First-principles data

gaseous CI2⁻, doublet, anion of: diiodomethylene / ωB97X-D3(BJ) / harmonic frequency 1 of 3 (lowest to highest) 109 cm^-1 / harmonic frequency 2 of 3 (lowest to highest) 439 cm^-1 / harmonic frequency 3 of 3 (lowest to highest) 450 cm^-1
α-cristobalite SiO2(101) with 4.9 single silanols per nm², loss peak (mostly the O-H stretch of OH bonded to Si) in the infrared difference spectrum (after less before, reacting groups only, field normal to the surface, 20 cm-1 line width) of the step O-H* + Si(nPr)Cl3 → O-Si(nPr)Cl2* + HCl, 1.6 nm² cell / r²SCAN+rVV10 (remark: such values missed their lab check in r2SCAN+rVV10; the product may have lower forms) / harmonic vibrational frequency 3777 cm^-1
ordered Hf<sub>0.5</sub>Zr<sub>0.5</sub>O<sub>2</sub> (Pc), N<sub>O</sub>, polar orthorhombic phase, Hf and Zr in alternate (001) planes, charge +3, at a 3-fold site of O, C1 symmetry, local vibrational mode: the 2nd highest of 2, mainly a stretch of O-N / HSE06 at r²SCAN's lattice (remark: its lab check passed, but had no case like this; the structure may be metastable in r2SCAN; may lie within the host's longitudinal optical band) / harmonic frequency 908 cm^-1
Si(100)-(2×1) surface made up of H–Si–Si–OH dimers with all OH groups on one side of the row, band of the symmetric C-H stretch of CH3 bonded to N (3 modes per cell) at the reacting site after the step O-H* + Hf(NEtMe)4 → O-Hf(NEtMe)3* + HNEtMe, 1.2 nm² cell / rev-vdW-DF2 (remark: the product may have lower forms) / intensity-weighted mean harmonic frequency 2861 cm^-1